According to HSE06, MgSr (Pm-3m) has a computed VBM–CBM gap of 0.0 eV.
According to PET-OMAD-S (machine-learned potential), Y2Cu4Pb5 (I4/mmm) has a volume per atom of 22 Å^3/atom.
At the HSE06+D3(BJ) level, W2ReS3Se3 (Cm) (remark: doubtful: it includes the strain energy of another functional's geometry) shows an E_f of -0.6 eV atom⁻¹.
According to HSE06, TiGeO4 (I-4) (on the lattice of SiGeO4) (remark: doubtful: two programs disagree under PBEsol) has an avg. NN distance rNN of 1.741 Å.